- InTe, sheet, two layers, turned 180°, Te over Te: PBE+D3(BJ) lattice constant a 4.301 Å, mean distance to the nearest neighbour 2.822 Å, height between the outermost atoms 15.26 Å, spacing of the two layers' centres 9.644 Å
- PtNiFe4B6 in No. 12, 2 + 2 superlattice: PBE energy of formation -0.2 eV per atom